Calculations on orthorhombic AgSr<sub>2</sub> (space group Pnnm, orthorhombic) (at 4 gigapascals) with DFT (r2SCAN) yield an a-axis lattice constant of 7.088 angstrom, a lattice constant b of 7.495 angstrom, a unit-cell edge length c of 4.181 angstrom, a D<sub>calc</sub> of 4.233 g cm⁻³, a mean nearest-neighbour distance of 3.055 angstrom and a shortest bond length from Ag to its first coordination sphere of 3.055 angstrom.

With PET-MAD-S 1.6 (machine-learned potential), we obtain for monoclinic Ta<sub>2</sub>AlTiC<sub>4</sub> (space group P2/m, monoclinic) a bulk modulus K of 271 GPa.

Calculations on orthorhombic Ti<sub>2</sub>WVSi<sub>4</sub> (space group Pmm2, orthorhombic) with hybrid DFT (HSE06) yield a mean density of states in a window of roughly ±0.2 eV centred on E<sub>F</sub> of 0.417 states/eV per atom.

Calculations on As4Se3Te3 (space group Cm) (-2% biaxial strain in the (100) plane) with evGW@r2SCAN yield a calculated lowest direct bandgap of 0.834 eV.

Calculations on rhombohedral NbSc<sub>2</sub>LiO<sub>6</sub> (space group R3, rhombohedral) (+1.5% equibiaxial strain in (0001)) with MACE-MPA-0 (machine-learned potential) (remark: without LO-TO splitting) yield an ω<sub>max</sub>(Γ) of 693 1/cm.

With DFT (r2SCAN), we obtain for orthorhombic TaLaN<sub>2</sub>O (space group Pmc2<sub>1</sub>, orthorhombic) an a-axis lattice constant of 4.083 angstrom, a lattice constant b of 5.685 angstrom, a unit-cell edge length c of 5.745 angstrom, a D<sub>calc</sub> of 9.061 g cm⁻³ and a mean nearest-neighbour distance of 2.077 angstrom.

With DFT (PBEsol), we obtain for rhombohedral strontium zinc oxide (space group R-3m, rhombohedral) (-1% equibiaxial strain in (10-10)) an ε(0) of 6.9.

Calculations on triclinic AsF<sub>4</sub> (space group P1, triclinic) (at 6 gigapascals) with DD-r2SCANH+SOC yield a calculated lowest direct bandgap of 8.984 eV.

With HSE06+D3, we obtain for monoclinic TeCl<sub>3</sub> (space group Cm, monoclinic) (at 2 gigapascals) a minimum optical phonon frequency ω<sub>min</sub> at the Γ point (imaginary modes negative) of 43.50 1/cm.

Calculations on L12 Pt<sub>3</sub>Mn (-0.8% equibiaxial strain in (110)) with DFT (PBEsol) yield a minimum optical phonon frequency ω<sub>min</sub> at the Γ point (imaginary modes negative) of 124.4 1/cm.

Calculations on V4MoAl (space group P4/mmm) (at 2 GPa) with DFT (r2SCAN) yield an a-axis lattice constant of 3.066 angstrom, a unit-cell edge length c of 8.777 angstrom, a D<sub>calc</sub> of 6.574 g cm⁻³, a mean nearest-neighbour distance of 2.579 angstrom, a shortest bond length from Al to its first coordination sphere of 2.653 angstrom and a maximum first-shell bond length around aluminum of 3.066 angstrom.

Calculations on orthorhombic Ni<sub>3</sub>MnCo<sub>4</sub>B<sub>4</sub> (space group Amm2, orthorhombic) with DFT (r2SCAN) yield a mean density of states in a window of roughly ±0.4 eV centred on E<sub>F</sub> of 0.594 states/eV per atom, a spin polarization near the Fermi level of -31.65 %, a highest Γ-point phonon frequency of the simulation cell of 564.1 1/cm, a highest spin moment of any atom of 3.176 μB and a mixing enthalpy with respect to Fmmm CoNiB and Fmmm CoMnB of -37.98 meV atom⁻¹.

Calculations on Al4N2PAs (space group P3m1) with DFT (r2SCAN) yield a D<sub>calc</sub> of 3.246 g cm⁻³, a mean nearest-neighbour distance of 2.058 angstrom, an a-axis lattice constant of 3.520 angstrom, a unit-cell edge length c of 11.53 angstrom and an average distance from the Al site to its first coordination shell of 2.126 angstrom.

With DFT (PBEsol), we obtain for cubic Ca<sub>2</sub>BrF<sub>3</sub> (space group Pn-3m, cubic) (remark: doubtful) a hole eff. mass (directional harmonic avg.) of 1.065 m₀.

With vdW-DF-cx, we obtain for rhombohedral In<sub>7</sub>P<sub>2</sub>As<sub>4</sub>Sb (space group R3m, rhombohedral) (remark: doubtful: it includes the strain energy of another functional's geometry) an enthalpy of formation of -0.15 eV atom⁻¹.

Calculations on triclinic AuSeH (space group P-1, triclinic) with HSEsol yield a mean density of states in a window of roughly ±0.2 eV centred on E<sub>F</sub> of 0.036 states/eV per atom.

With DFT (PBEsol), we obtain for tetragonal AuRu<sub>2</sub>Y<sub>3</sub> (space group P4/mmm, tetragonal) a minimum optical phonon frequency ω<sub>min</sub> at the Γ point (imaginary modes negative) of 58.13 1/cm.

With r2SCAN+rVV10, we obtain for trigonal Mo<sub>2</sub>Sn<sub>2</sub>SSe<sub>7</sub> (space group P3m1, trigonal) (using the Ti<sub>2</sub>Mo<sub>2</sub>SSe<sub>7</sub> cell parameters) a minimum optical phonon frequency ω<sub>min</sub> at the Γ point (imaginary modes negative) of 15.68 1/cm.

Calculations on orthorhombic NiLa<sub>2</sub>Sb (space group Amm2, orthorhombic) with MACE-MPA-0 (machine-learned potential) yield an enthalpy of formation of -0.70 eV atom⁻¹.

With MS-PBEl, we obtain for monoclinic Cu<sub>3</sub>AgPt (space group Cm, monoclinic) a calculated E<sub>g</sub> of 0.00 eV.

With DFT (PBEsol), we obtain for orthorhombic MgRb<sub>2</sub>O<sub>2</sub> (space group Ibam, orthorhombic) a minimum optical phonon frequency ω<sub>min</sub> at the Γ point (imaginary modes negative) of 46.36 1/cm, a mean electronic dielectric constant ε<sub>∞</sub> of 3.222 and an isotropically averaged refractive index n(λ → ∞) of 1.795.

Calculations on Ag2ZnPbS4 (space group I-4) (-1.5% biaxial strain in the (001) plane) with hybrid DFT (HSE06) yield a calculated E<sub>g</sub> of 0.81 eV.

With hybrid DFT (HSE06), we obtain for tetragonal Pt<sub>2</sub>Ti<sub>2</sub>GeSi (space group P-4m2, tetragonal) an enthalpy of formation of -1.08 eV atom⁻¹.

Calculations on rhombohedral ScAg<sub>2</sub>NaCl<sub>6</sub> (space group R-3, rhombohedral) (uniaxial [1-100] strain of -1%) with DFT (r2SCAN) yield an elastic strain energy of 0.213 meV atom⁻¹ and a σ<sub>uniaxial</sub> (tensile > 0) of -0.283 GPa.

With hybrid DFT (HSE06), we obtain for monoclinic ZrAuAsO<sub>5</sub> (space group C2/c, monoclinic) an enthalpy of formation of -1.77 eV atom⁻¹.

With hybrid DFT (HSE06), we obtain for cubic Rb<sub>2</sub>SeCl<sub>6</sub> (space group Fm-3m, cubic) a calculated lowest direct bandgap of 3.474 eV.

With DFT (PBEsol), we obtain for trigonal V<sub>3</sub>SnCGe<sub>3</sub> (space group P3m1, trigonal) (using the SnSi<sub>3</sub>CGe<sub>3</sub> cell parameters) a magnetic moment of 0.24 μB/atom.

Calculations on tetragonal GaAu<sub>2</sub>Y<sub>3</sub> (space group P4/mmm, tetragonal) with DFT (PBEsol) yield a mean density of states in a window of roughly ±0.2 eV centred on E<sub>F</sub> of 0.584 states/eV per atom.

Calculations on GaAl2BP4 (space group R3m) (+1.2% biaxial strain in the (0001) plane) with DFT (r2SCAN) (remark: doubtful) yield a mean electronic dielectric constant ε<sub>∞</sub> of 8.710 and an isotropically averaged refractive index n(λ → ∞) of 2.951.

Calculations on rhombohedral LiNa<sub>4</sub>I<sub>5</sub> (space group R-3m, rhombohedral) with MACE-MPA-0 (machine-learned potential) yield a c<sub>44</sub> of 9.29 GPa, a Poisson's ratio (Hill) of 0.280, a polycrystalline longitudinal sound velocity of 2.692 km s⁻¹, an aggregate shear-wave velocity V<sub>S</sub> of 1.489 km s⁻¹ and an elastic-constant Debye temperature T<sub>D</sub> of 153.4 K.

Calculations on Li2Sc2STe3 (space group C2) with optB88-vdW (remark: doubtful) yield a hole eff. mass (directional harmonic avg.) of 2.268 m₀.

With mBEEF, we obtain for CsRb2BiF6 (space group R3) a volume of 23.4 Å³ per atom.